Within r²SCAN, Ti4AlGeN2 in P-6m2, hexagonal is found to have an E_form of -1.30 eV atom⁻¹.
Within optB88-vdW, GaAlO3 in P2_1/m, monoclinic is found to have an E_form of -2.68 eV atom⁻¹.
LaAuS2 in R-3m, rhombohedral was studied in PBEsol, where its E_form equals -1.29 eV atom⁻¹.
Within r²SCAN, Cd2Zn2SSe3 in P3m1, trigonal is found to have an E_form of -0.81 eV atom⁻¹.
Within r²SCAN, Ca2AsN3 in Cmc21 is found to have an E_form of -0.79 eV atom⁻¹.
Within RPA@r2SCAN, Ti2GaC in R3m, rhombohedral is found to have an E_form of -0.77 eV atom⁻¹.
lithium tellurite (Li2TeO3) in P321, trigonal was studied in r²SCAN, where its E_form equals -1.57 eV atom⁻¹.
Measurements on Zn2SiO4 (R-3) find a formation enthalpy of -1636.7 kJ/mol (298 K). Within r²SCAN, zinc orthosilicate (Zn2SiO4) in Cmmm, orthorhombic is found to have an E_form of -2.06 eV atom⁻¹.
Pd2Ni3In3 in P-62m, hexagonal was studied in SCAN (remark: doubtful: it includes the strain energy of another functional's geometry), where its E_form equals -0.14 eV atom⁻¹.
Mg4Cd2TeSe5 in P1 was studied in PBEsol, where its E_form equals -0.94 eV atom⁻¹.
Within optB86b-vdW, W2Ru3Ag3 in Amm2, orthorhombic is found to have an E_form of 0.43 eV atom⁻¹.
ordered MgS0.25Te0.75 in Amm2, orthorhombic was studied in LDA, where its E_form equals -0.97 eV atom⁻¹.
Within LDA, Nb3Ru6InGa2 in Immm, orthorhombic (remark: doubtful: it includes the strain energy of another functional's geometry) is found to have an E_form of -0.40 eV atom⁻¹.
Within LDA, Hf3InN in Pmmm, orthorhombic (remark: doubtful: it includes the strain energy of another functional's geometry) is found to have an E_form of -0.97 eV atom⁻¹.
Within rev-vdW-DF2, Ti2NbZn in I4/mmm, tetragonal (remark: doubtful: it includes the strain energy of another functional's geometry) is found to have an E_form of -0.08 eV atom⁻¹.
Cs3RbI4 in Cmmm was studied in SCAN (remark: doubtful: it includes the strain energy of another functional's geometry), where its E_form equals -1.86 eV atom⁻¹.
Within PBEsol, Cu2GeSe2Te in Imm2 is found to have an E_form of -0.17 eV atom⁻¹.
La2NiSn in R3m was studied in vdW-DF, where its E_form equals -0.30 eV atom⁻¹.
Within rev-vdW-DF2, BaSn2N2 in R-3m, rhombohedral is found to have an E_form of -0.22 eV atom⁻¹.
ordered Sc0.5Al0.5N in P2/m, monoclinic was studied in PBEsol, where its E_form equals -1.64 eV atom⁻¹.
Within r²SCAN, SrGeSSe in P4/mmm is found to have an E_form of -1.14 eV atom⁻¹.
CaPd2P2 in P4/mmm was studied in LDA, where its E_form equals -0.90 eV atom⁻¹.
SrSnO2 in Pmmn, orthorhombic was studied in r2SCAN+rVV10, where its E_form equals -2.19 eV atom⁻¹.
In2AlGaP2Sb2 in Pm, monoclinic was studied in PBEsol, where its E_form equals -0.16 eV atom⁻¹.
In the lab, AlAs (F-43m) shows a formation enthalpy of -27 kcal/mol. rock salt aluminium arsenide in Fm-3m, cubic was studied in RPA@r2SCAN, where its E_form equals -0.31 eV atom⁻¹.
Within PET-OMAD-S+D3(BJ) (machine-learned potential), Ga2S2Te in I41md is found to have an E_form of -0.60 eV atom⁻¹.
W3Cr5 in P4/mmm was studied in r2SCAN-L, where its E_form equals 0.10 eV atom⁻¹.
Ag2HgGeTe4 in I-4 was studied in MACE-MPA-0 (machine-learned potential), where its E_form equals -0.14 eV atom⁻¹.
Within SCAN, Pb3HgSeTe3 in Amm2, orthorhombic is found to have an E_form of -0.32 eV atom⁻¹.
Within PBEsol, Mg3Y2La in P4/mmm is found to have an E_form of -0.09 eV atom⁻¹.
Within MACE-MPA-0 (machine-learned potential), V3Ir5 in Amm2 is found to have an E_form of -0.50 eV atom⁻¹.
Mg2PbS3 in P-3m1 was studied in HSE06 (remark: doubtful: it includes the strain energy of another functional's geometry), where its E_form equals -1.17 eV atom⁻¹.